{"compound": "C19H13Br2N3O2", "space_group": "C2/c, No. 15", "method": "r²SCAN+rVV10", "hole effective mass along a direction 2° from [10−1] [m0]": 2.3, "hole effective mass along a direction 7° from [101] [m0]": 15}
{"compound": "Lu2O2S", "space_group": "P-3m1, No. 164", "method": "r²SCAN", "m* of holes parallel to the (001) plane [m0]": 0.69, "c-axis hole mass mh,c [m0]": 7.3}
{"compound": "C8H6O4", "space_group": "P-1", "method": "r²SCAN+rVV10", "hole band mass in a direction inclined at 5° to [001] [m0]": 3.1, "effective hole mass along a direction 14° from the a axis [m0]": 20, "hole mass 7° off the (010) normal [m0]": 27}
{"compound": "La2PdPtO6", "space_group": "C2/m, No. 12", "method": "r²SCAN", "hole band mass in a direction inclined at 5° to [001] [m0]": 1.2, "hole effective mass along the b axis [m0]": 2.0, "valence-band hole effective mass at an angle of 5° to the reciprocal axis a* [m0]": 2.3}
{"compound": "Mg2NiSbO6", "space_group": "P21/m, No. 11", "method": "r²SCAN+U", "hole effective mass along a direction 11° from [10−1] [m0]": 1.7, "hole effective mass along a direction 12° from [101] [m0]": 3.2, "hole effective mass along the b axis [m0]": 3.8}
{"compound": "Na2MgTe2", "space_group": "Ibam, No. 72", "method": "r²SCAN+rVV10", "c-axis hole mass mh,c [m0]": 0.64, "hole effective mass along the b axis [m0]": 1.1, "a-axis hole mass mh,a [m0]": 3.9}
{"compound": "Fr2LiPS4", "space_group": "Fddd, No. 70", "method": "r²SCAN+rVV10", "hole effective mass along the b axis [m0]": 2.4, "a-axis hole mass mh,a [m0]": 2.5, "c-axis hole mass mh,c [m0]": 9.4}
{"compound": "ScV3O9", "space_group": "C2/c", "method": "r²SCAN", "valence-band hole effective mass at an angle of 16° to the reciprocal axis a* [m0]": 5.0, "hole effective mass along the b axis [m0]": 14, "hole band mass in a direction inclined at 16° to [001] [m0]": 26}
{"compound": "Cs3ZrF7", "space_group": "Cm, No. 8", "method": "r²SCAN", "hole effective mass at 2° from the normal to the ab plane [m0]": 23, "hole effective mass along the b axis [m0]": 30}
{"compound": "brannerite-type MnV2O6", "space_group": "C2/m", "method": "r²SCAN+U", "hole band mass in a direction inclined at 33° to [001] [m0]": 0.83, "valence-band hole effective mass at an angle of 33° to the reciprocal axis a* [m0]": 1.3, "hole effective mass along the b axis [m0]": 9.6}
{"compound": "VAsO4", "space_group": "P21/c, No. 14", "method": "r²SCAN", "hole effective mass along a direction 2° from [101] [m0]": 4.3, "hole effective mass along a direction 11° from [10−1] [m0]": 13, "hole effective mass along the b axis [m0]": 17}
{"compound": "KNa(O2)3", "space_group": "P-1, No. 2", "method": "r²SCAN", "hole effective mass along [1−10] [m0]": 1.2}
{"compound": "Rb3BaBi(P2O7)2", "space_group": "P21, No. 4", "method": "r²SCAN", "hole effective mass along the b axis [m0]": 15, "valence-band hole effective mass at an angle of 4° to the reciprocal axis a* [m0]": 23, "hole band mass in a direction inclined at 4° to [001] [m0]": 34}
{"compound": "NaErMgCl6", "space_group": "P-31c, No. 163", "method": "r²SCAN+rVV10", "m* of holes parallel to the (001) plane [m0]": 15, "c-axis hole mass mh,c [m0]": 1.2}
{"compound": "CrO(OH)", "space_group": "R3m, No. 160", "method": "r²SCAN+U+rVV10", "m* of holes parallel to the (001) plane [m0]": 2.2, "c-axis hole mass mh,c [m0]": 2.0}
{"compound": "AgTa2O6", "space_group": "C2/m", "method": "r²SCAN", "hole band mass in a direction inclined at 6° to [001] [m0]": 0.49, "valence-band hole effective mass at an angle of 6° to the reciprocal axis a* [m0]": 2.5, "hole effective mass along the b axis [m0]": 24}
{"compound": "GeAs2", "space_group": "Pbam, No. 55", "method": "r²SCAN+rVV10", "a-axis hole mass mh,a [m0]": 0.30, "c-axis hole mass mh,c [m0]": 0.79, "hole effective mass along the b axis [m0]": 1.0}
{"compound": "Sc6PuO12", "space_group": "R-3, No. 148", "method": "r²SCAN", "m* of holes parallel to the (001) plane [m0]": 29, "c-axis hole mass mh,c [m0]": 11}
{"compound": "RbV2O4(IO3)3", "space_group": "Ima2, No. 46", "method": "r²SCAN", "c-axis hole mass mh,c [m0]": 0.65, "a-axis hole mass mh,a [m0]": 9.0, "hole effective mass along the b axis [m0]": 14}
{"compound": "NaMnFe2(PO4)3", "space_group": "C2/c, No. 15", "method": "r²SCAN+U", "hole effective mass along [10−1] [m0]": 28}
{"compound": "CsTiP2S8", "space_group": "Cc, No. 9", "method": "r²SCAN+rVV10", "hole effective mass along the b axis [m0]": 2.0, "hole effective mass along a direction 4° from [101] [m0]": 5.6, "hole effective mass along a direction 19° from [10−1] [m0]": 32}
{"compound": "ZrBr2Cl6", "space_group": "C2/c, No. 15", "method": "r²SCAN+rVV10", "c-axis hole mass mh,c [m0]": 2.0, "effective hole mass mh along the reciprocal axis a* [m0]": 9.8, "hole effective mass along the b axis [m0]": 34}
{"compound": "CaIn2Te4", "space_group": "I-4, No. 82", "method": "r²SCAN+rVV10", "m* of holes parallel to the (001) plane [m0]": 1.6, "c-axis hole mass mh,c [m0]": 1.9}
{"compound": "CrPSe2S2", "space_group": "C2/m, No. 12", "method": "r²SCAN+rVV10", "a-axis hole mass mh,a [m0]": 1.8, "hole effective mass along the b axis [m0]": 2.5}